[MACE-MPA-0 (machine-learned potential)] tetragonal CsNaPdH2 in I4mm, biaxially strained by +1.5% in the (001) plane, cell otherwise fixed: E(ε) − E(0) = 1.026 meV/atom, average of the two in-plane principal stresses (tension taken as positive) = 0.466 GPa
[r²SCAN] cubic SrGeF6 in Fm-3m, +1.2% equibiaxial strain in (111): E(ε) − E(0) = 0.571 meV/atom, average of the two in-plane principal stresses (tension taken as positive) = 0.411 GPa
[PBEsol] KRhSe2 in R3m, -1.5% biaxial strain in the (0001) plane: E(ε) − E(0) = 4.163 meV/atom, average of the two in-plane principal stresses (tension taken as positive) = -2.008 GPa
[PET-MAD-S 1.6 (machine-learned potential)] orthorhombic Sc3InN4 in Cmmm, +4.5% equibiaxial strain in (001): E(ε) − E(0) = 60.10 meV/atom, average of the two in-plane principal stresses (tension taken as positive) = 17.39 GPa
[BLYP] tetragonal AlBN2 in P-4m2, +1.5% equibiaxial strain in (110): E(ε) − E(0) = 5.166 meV/atom, average of the two in-plane principal stresses (tension taken as positive) = 6.567 GPa
[rVV10] Hf3PtSe8 in P-3m1, +1.6% biaxial strain in the (0001) plane, other dimensions held: E(ε) − E(0) = 5.633 meV/atom, average of the two in-plane principal stresses (tension taken as positive) = 2.198 GPa
[r²SCAN] zinc-blende MgSe in F-43m, applied [001]–[110] shear of +2.4%: E(ε) − E(0) = 1.249 meV/atom, shear stress = 0.639 GPa
[PET-OMAD-S (machine-learned potential)] 8H-SiC in P63mc, -1.5% uniaxial strain along [1-100]: E(ε) − E(0) = 3.186 meV/atom, uniaxial stress (+ tensile, − compressive) = -6.582 GPa
[PET-MAD-S 1.6 (machine-learned potential)] tetragonal RbK2H2F in I4/mmm, -0.75% equibiaxial strain in (001): E(ε) − E(0) = 0.420 meV/atom, average of the two in-plane principal stresses (tension taken as positive) = -0.410 GPa
[r²SCAN] rhombohedral MgInAlO4 in R3m, +2% axial strain along [0001] at fixed cross-section: E(ε) − E(0) = 3.527 meV/atom, uniaxial stress (+ tensile, − compressive) = 5.420 GPa
[PBEsol+D3] rhombohedral Ca3Al2Te6 in R3, -3% equibiaxial strain in (0001): E(ε) − E(0) = 12.36 meV/atom, average of the two in-plane principal stresses (tension taken as positive) = -1.858 GPa
[PET-OMat-S (machine-learned potential)] Ta in Im-3m, +2.4% uniaxial strain along [111], other dimensions held: E(ε) − E(0) = 7.530 meV/atom, uniaxial stress (+ tensile, − compressive) = 5.447 GPa
[MS0] trigonal MgCO3 in P321, +2% [0001] uniaxial strain: E(ε) − E(0) = 1.513 meV/atom, uniaxial stress (+ tensile, − compressive) = 2.994 GPa
[PBEsol] AgAlSe2 in P-4m2, +1.5% biaxial strain in the (001) plane: E(ε) − E(0) = 1.928 meV/atom, average of the two in-plane principal stresses (tension taken as positive) = 0.852 GPa
[PBEsol] trigonal ScGaN2 in P3m1, -4.5% [1-100] uniaxial strain: E(ε) − E(0) = 14.56 meV/atom, uniaxial stress (+ tensile, − compressive) = -7.718 GPa
[PET-MAD-S 1.6 (machine-learned potential)] YAlO3 in R-3c, +2.4% biaxial strain in the (0001) plane: E(ε) − E(0) = 17.77 meV/atom, average of the two in-plane principal stresses (tension taken as positive) = 11.25 GPa
[MACE-MPA-0+D3(BJ) (machine-learned potential)] α-B, +2.4% equibiaxial strain in (0001): E(ε) − E(0) = 12.08 meV/atom, average of the two in-plane principal stresses (tension taken as positive) = 11.29 GPa
[WC] tetragonal Bi2O2Se in I4/mmm, +3% equibiaxial strain in (110): E(ε) − E(0) = 15.88 meV/atom, average of the two in-plane principal stresses (tension taken as positive) = 4.474 GPa
[PET-OMat-S (machine-learned potential)] hexagonal BaPtZn in P6_3/mmc, +2% [11-20] uniaxial strain: E(ε) − E(0) = 1.245 meV/atom, uniaxial stress (+ tensile, − compressive) = 0.770 GPa
[PET-MAD-S 1.6 (machine-learned potential)] rhombohedral Ta2MoN3 in R32, +1% [0001] uniaxial strain: E(ε) − E(0) = 1.573 meV/atom, uniaxial stress (+ tensile, − compressive) = 4.695 GPa
[MACE-MPA-0 (machine-learned potential)] trigonal In5AlAs2Sb4 in P3m1, +2% equibiaxial strain in (0001): E(ε) − E(0) = 7.127 meV/atom, average of the two in-plane principal stresses (tension taken as positive) = 1.703 GPa
[AM05] rock-salt ZrN in Fm-3m, +4.5% shear strain between [001] and [110] (remark: doubtful): E(ε) − E(0) = 7.969 meV/atom
[MACE-MPA-0 (machine-learned potential)] cubic PtN2 in Pa-3, +1.5% axial strain along [001] at fixed cross-section: E(ε) − E(0) = 3.318 meV/atom, uniaxial stress (+ tensile, − compressive) = 7.101 GPa
[TPSS] InSb, biaxially strained by +4.5% in the (111) plane, cell otherwise fixed: E(ε) − E(0) = 34.80 meV/atom, average of the two in-plane principal stresses (tension taken as positive) = 3.399 GPa